* sodium niobium sulfide (NaNbS2) (P63/mmc, No. 194): DFT-HSE06 formation energy -1.39 eV/atom